SiH3I adsorbed on Si-terminated TaSi2(10-12) by rev-vdW-DF2 => shortest bond from adsorbate I to surface Ta 3.12 Å, Si-H bond length within the adsorbate 1.49 Å, Si-I bond length within the adsorbate 2.51 Å
adsorbed Ta(NH2)(HI)I4 species on the N-terminated (10-11) facet of ε-phase TaN by rev-vdW-DF2 (remark: some starts fell apart, so it may be short-lived) => shortest bond from adsorbate I to surface Ta 2.90 Å, shortest bond from adsorbate N to surface Ta 2.18 Å, longest Ta-I bond length within the adsorbate 3.05 Å, I-H bond length within the adsorbate 1.66 Å, Ta-N bond length within the adsorbate 2.22 Å